Simulation summary

Ba1 Bi1 Cs1 (No. 216)
functional: r2SCAN+rVV10
theoretical band gap: 0.80 eV

Al1 As3 Zn3 (No. 8)
functional: r2SCAN+rVV10
theoretical band gap: 0.38 eV

Cr1 Ga1 Mn4 V2 (No. 139)
functional: r2SCAN
theoretical band gap: 0.00 eV

Co3 Mg12 Ru5 (No. 146)
functional: r2SCAN
theoretical band gap: 0.00 eV

Li2Mn3Si3O10 (C2/c)
functional: HSE06
theoretical band gap: 4.30 eV

Pb1 S4 W1 (No. 88)
functional: DD-r2SCANH with spin-orbit coupling
theoretical band gap: 1.47 eV

Ba3 O12 Sr1 V2 W2 (No. 148)
functional: r2SCANh
theoretical band gap: 1.17 eV

Hf3 S5 (No. 166)
functional: r2SCAN+rVV10
theoretical band gap: 0.00 eV

Hf1 S6 Ti2 (No. 162)
functional: HSE06
theoretical band gap: 0.95 eV

Co1 O6 Sn1 Y2 (No. 11)
functional: r2SCAN+U+rVV10
theoretical band gap: 2.35 eV

H5 In2 O10 Tl3 (No. 31)
functional: HSE06
theoretical band gap: 1.93 eV

cadmium telluride (No. 61)
functional: HSE06 with spin-orbit coupling
theoretical band gap: 1.41 eV
expt.: CdTe (F-43m): band gap = 1.44 eV (298 K)

Ni1 O4 Sr3 (No. 59)
functional: r2SCAN+U
theoretical band gap: 1.25 eV

CuGaSi2 (C2/m)
functional: r2SCAN
theoretical band gap: 0.00 eV

Cr1 Nd1 O1 Te1 (No. 129)
functional: HSE06
remark: 4f levels left out
theoretical band gap: 1.62 eV

barium iodate (No. 147)
functional: HSE06
theoretical band gap: 5.44 eV